Computed values

Calculations on potassium pentaselenide in No. 12 with MACE-MPA-0 (machine-learned potential) yield a mean atomic volume of 30.8 A^3/atom.